Simulation summary

compound; symmetry; system; method; remark; result
ordered CdSe0.5S0.5; #115; -; GGA-PBEsol; -; "direction-averaged hole mass mh (harmonic mean) 0.198 m0; Hill-averaged shear modulus GH 16.30 GPa; Young's modulus E in the Hill approximation 44.61 GPa; enthalpy of mixing ΔH_mix from the F-43m end members CdSe and CdS 5.717 meV per atom; Poisson's ratio from the Hill-averaged bulk and shear moduli 0.368; vL (polycrystal) 3.855 km s⁻¹"
SnSi2Ge3; #31; -; r²SCAN; doubtful: the gap is so narrow that the bands may be inverted; direction-averaged hole mass mh (harmonic mean) 0.205 m0
CdMnCl4; C2/m; -; rev-vdW-DF2; doubtful; direction-averaged hole mass mh (harmonic mean) 1.624 m0
Na3AgF4; #221; -; GGA-PBEsol; doubtful; direction-averaged hole mass mh (harmonic mean) 1.179 m0
CuAg3O2; #166; -; r²SCAN; -; "direction-averaged hole mass mh (harmonic mean) 0.507 m0; highest Gamma-point phonon wavenumber of the calculated cell 650.9 cm^-1; enthalpy of mixing ΔH_mix from the Pn-3m end members Cu2O and Ag2O -25.53 meV per atom"
Bi2OS2; #129; two-dimensional structure, 1L nanosheet; DFT-LDA; -; direction-averaged hole mass mh (harmonic mean) 0.095 m0
ordered Sn0.2Si0.3Ge0.5; #5; -; r²SCAN; -; direction-averaged hole mass mh (harmonic mean) 0.114 m0
Ba2TiSnO6; #225; -; RPBE; doubtful; direction-averaged hole mass mh (harmonic mean) 1.126 m0
Ga2Te2ClI; #10; two-dimensional structure, 3 monolayers; PBE+D3(BJ); -; direction-averaged hole mass mh (harmonic mean) 0.442 m0
HfPbSi4N8; #160; -; GGA-PBEsol; doubtful; direction-averaged hole mass mh (harmonic mean) 1.902 m0
Sc6AlInN8; Pm; -; GGA-PBE; -; "direction-averaged hole mass mh (harmonic mean) 0.614 m0; enthalpy of mixing ΔH_mix from the P21/m end members Sc3InN4 and Sc3AlN4 16.01 meV per atom"
InSc2GaAl2N6; #8; -; GGA-PBE; -; "direction-averaged hole mass mh (harmonic mean) 2.027 m0; enthalpy of mixing ΔH_mix from the Cm end members InGa3Al2N6 and InSc3Al2N6 21.09 meV per atom"
1T-SnSe2; #164; two-dimensional structure, 4 monolayers; r²SCAN; -; direction-averaged hole mass mh (harmonic mean) 1.114 m0
RbKS3; #36; -; revTPSS; -; direction-averaged hole mass mh (harmonic mean) 3.087 m0
Lu3AlO6; #8; -; GGA-PBE; doubtful; direction-averaged hole mass mh (harmonic mean) 1.243 m0
LaYO2H2; P4/nmm; -; DFT-LDA; doubtful; direction-averaged hole mass mh (harmonic mean) 0.878 m0
ordered GeS0.5Se0.5; #26; two-dimensional structure, 1L nanosheet; GGA-PBEsol; -; direction-averaged hole mass mh (harmonic mean) 0.293 m0
SnGeS2Se2; #12; -; r2SCAN+D3(BJ); -; direction-averaged hole mass mh (harmonic mean) 0.474 m0
alpha-MgCl2; R-3m; sheet, 3 layers; GLLB-SC; -; direction-averaged hole mass mh (harmonic mean) 6.288 m0
GeSb2Se4; #160; -; r²SCAN; -; direction-averaged hole mass mh (harmonic mean) 0.152 m0
Li4Zn4AsP3; #215; -; GGA-PBE; -; "direction-averaged hole mass mh (harmonic mean) 0.195 m0; Hill-averaged shear modulus GH 48.07 GPa; Young's modulus E in the Hill approximation 114.3 GPa; highest Gamma-point phonon wavenumber of the calculated cell 386.9 cm^-1; enthalpy of mixing ΔH_mix from the F-43m end members LiZnP and LiZnAs 4.061 meV per atom; Poisson's ratio from the Hill-averaged bulk and shear moduli 0.189"
BaScAlB2O7; #146; -; GGA-PBEsol; doubtful; direction-averaged hole mass mh (harmonic mean) 6.529 m0
ScPb2NbO6; #38; -; r²SCAN; -; direction-averaged hole mass mh (harmonic mean) 0.622 m0
AlIn5P3As3; Cm; -; GGA-PBE; doubtful: the gap is so narrow that the bands may be inverted; direction-averaged hole mass mh (harmonic mean) 0.066 m0
In2Al2BAs5; Cm; -; GGA-PBEsol; -; direction-averaged hole mass mh (harmonic mean) 0.100 m0
ZrGeO4; #14; -; vdW-DF-cx; -; direction-averaged hole mass mh (harmonic mean) 1.108 m0
CdAlGaS4; I-4; -; PW91; -; direction-averaged hole mass mh (harmonic mean) 0.505 m0
InGaAl2Se5S; #6; -; GGA-PBEsol; -; "direction-averaged hole mass mh (harmonic mean) 0.717 m0; enthalpy of mixing ΔH_mix from the Pm end members InGaAl2Se6 and InGaAl2S6 11.82 meV per atom"
NaO3I; #198; -; GGA-PBEsol; doubtful; direction-averaged hole mass mh (harmonic mean) 3.010 m0
NaLiTaNbO6; #146; -; GGA-PBEsol; -; "direction-averaged hole mass mh (harmonic mean) 2.748 m0; enthalpy of mixing ΔH_mix from the R3 end members Li2TaNbO6 and Na2TaNbO6 17.36 meV per atom"
3R-MoS2; -; two-dimensional structure, 3 monolayers; PBE+D3(BJ); -; direction-averaged hole mass mh (harmonic mean) 0.750 m0
MgCdZn2S4; R3m; -; vdW-DF-cx; -; direction-averaged hole mass mh (harmonic mean) 0.531 m0